Calculated properties

With rev-vdW-DF2, we obtain for the reaction 1/2 [Cu(iPr-amd)]2(g) + 3 Al(C2H5)3(g) → CuAl2(s) + Al(iPr-amd)(C2H5)2(g) + 7/2 C2H4(g) + 7/2 C2H6(g) (iPr-amd: N,N'-diisopropylacetamidinate) (remark: this method missed its lab check, putting depositions too far uphill) an electronic reaction energy of -2.15 eV, a reaction free energy with each gas at 1 bar (200 °C) of -4.89 eV, a reaction free energy with each gas at 1 bar (300 °C) of -5.43 eV and a reaction free energy with each gas at 1 bar (400 °C) of -5.95 eV.
Calculations on the reaction Ru(CH2CHCHCH2)(CO)3(g) + 0.6136 chd(g) → Ru(s) + 21/22 C6H6(g) + 19/22 CH2CHCHCH2(g) + 3/2 CO2(g) (chd: 1,3-cyclohexadiene) with optB88-vdW//rev-vdW-DF2 (remark: this method missed its lab check, putting depositions too far uphill) yield an electronic reaction energy of -1.05 eV, a reaction free energy with each gas at 1 bar (200 °C) of -2.03 eV, a reaction free energy with each gas at 1 bar (300 °C) of -2.22 eV and a reaction free energy with each gas at 1 bar (400 °C) of -2.42 eV.
With rev-vdW-DF2, we obtain for the reaction Ir(hfac)(CO)2(g) + 5/2 CH3OH(g) → Ir(s) + 5/2 CHCF(g) + 2 CO2(g) + 5/2 HCHO(g) + 7/2 HF(g) (hfac: hexafluoroacetylacetonate) (remark: this method missed its lab check, putting depositions too far uphill) an electronic reaction energy of 7.51 eV, a reaction free energy with each gas at 1 bar (200 °C) of 1.78 eV, a reaction free energy with each gas at 1 bar (300 °C) of 0.72 eV and a reaction free energy with each gas at 1 bar (400 °C) of -0.35 eV.
With r2SCAN+rVV10//rev-vdW-DF2, we obtain for the reaction Cu(dmap)2(g) + 2 [Al(CH3)2Cl]2(g) → Cu(s) + 2 Al(dmap)(CH3)2(g) + 2 Al(CH3)Cl2(g) + 2 CH3(g) (dmap: 1-dimethylamino-2-propoxide) (remark: this method missed its lab check, putting depositions too far uphill) an electronic reaction energy of 1.61 eV, a reaction free energy with each gas at 1 bar (200 °C) of -0.84 eV, a reaction free energy with each gas at 1 bar (300 °C) of -1.29 eV and a reaction free energy with each gas at 1 bar (400 °C) of -1.74 eV.
With r2SCAN+rVV10//rev-vdW-DF2, we obtain for the reaction Mo(C6H6)2(g) + 8 O3(g) → Mo(s) + 12 CO2(g) + 6 H2(g) (remark: this method missed its lab check, putting depositions too far uphill) an electronic reaction energy of -62.16 eV, a reaction free energy with each gas at 1 bar (200 °C) of -68.34 eV, a reaction free energy with each gas at 1 bar (300 °C) of -69.50 eV and a reaction free energy with each gas at 1 bar (400 °C) of -70.66 eV.
Calculations on the reaction 2 HfSi(s) + Si2H6(g) → 2 HfSi2(s) + 3 H2(g) with r2SCAN+rVV10//rev-vdW-DF2 (remark: not checked against measurements) yield an electronic reaction energy of -0.49 eV, a reaction free energy with each gas at 1 bar (200 °C) of -1.50 eV, a reaction free energy with each gas at 1 bar (300 °C) of -1.69 eV and a reaction free energy with each gas at 1 bar (400 °C) of -1.88 eV.
Calculations on the balanced reaction W(CH3)6(g) + 3 N2H4(g) ⟶ W(s) + 12 H2(g) + 6 HCN(g) with rev-vdW-DF2 (remark: this method missed its lab check, putting depositions too far uphill) yield an electronic reaction energy of 6.34 eV, a reaction free energy with each gas at 1 bar (200 °C) of -5.04 eV, a reaction free energy with each gas at 1 bar (300 °C) of -6.85 eV and a reaction free energy with each gas at 1 bar (400 °C) of -8.69 eV.
With RPBE//rev-vdW-DF2, we obtain for the reaction Ti(CH3)2Cp2(g) + 16 SiH2I2(g) → TiSi2(s) + 2 SiI4(g) + 12 SiI2(g) + 12 CH4(g) (remark: this method missed its lab check, putting depositions too far uphill) an electronic reaction energy of -0.27 eV, a reaction free energy with each gas at 1 bar (200 °C) of -4.95 eV, a reaction free energy with each gas at 1 bar (300 °C) of -6.21 eV and a reaction free energy with each gas at 1 bar (400 °C) of -7.45 eV.
With rev-vdW-DF2, we obtain for the reaction Mo(CO)6(g) + 6 SiH2I2(g) → MoSi2(s) + 4 SiHI3(g) + 6 CO(g) + 4 H2(g) (remark: this method missed its lab check, putting depositions too far uphill) an electronic reaction energy of 3.21 eV, a reaction free energy with each gas at 1 bar (200 °C) of -1.30 eV, a reaction free energy with each gas at 1 bar (300 °C) of -2.14 eV and a reaction free energy with each gas at 1 bar (400 °C) of -2.99 eV.
With rev-vdW-DF2, we obtain for the reaction 2 Co(acac)3(g) + 9 Al(CH3)3(g) → Co2Al9(s) + 9/2 CH3CHCH2(g) + 15/2 C2H4(g) + 12 CO(g) + 33/2 CH4(g) (acac: acetylacetonate) (remark: this method missed its lab check, putting depositions too far uphill) an electronic reaction energy of 9.72 eV, a reaction free energy with each gas at 1 bar (200 °C) of -10.02 eV, a reaction free energy with each gas at 1 bar (300 °C) of -13.83 eV and a reaction free energy with each gas at 1 bar (400 °C) of -17.55 eV.
Calculations on the reaction 13 Al(CH3CH(CH2)CH3)3(g) + 9 Cu(P(CH3)3)(acac)(g) → Cu9Al4(s) + 9 Al(CH3CH(CH2)CH3)2(acac)(g) + 21 CH3C(CH2)CH3(g) + 9 P(CH3)3(g) + 21/2 H2(g) (acac: acetylacetonate) with rev-vdW-DF2 (remark: this method missed its lab check, putting depositions too far uphill) yield an electronic reaction energy of -9.10 eV, a reaction free energy with each gas at 1 bar (200 °C) of -29.93 eV, a reaction free energy with each gas at 1 bar (300 °C) of -33.59 eV and a reaction free energy with each gas at 1 bar (400 °C) of -37.26 eV.
Calculations on the reaction of 5 MoI4(g) with 8 SiH3CH3(g) to give Mo5Si3(s), 5 SiI4(g), 8 H2(g) and 8 CH4(g) with optB88-vdW//rev-vdW-DF2 (remark: this method missed its lab check, putting depositions too far uphill) yield an electronic reaction energy of -12.27 eV, a reaction free energy with each gas at 1 bar (200 °C) of -14.93 eV, a reaction free energy with each gas at 1 bar (300 °C) of -15.50 eV and a reaction free energy with each gas at 1 bar (400 °C) of -16.08 eV.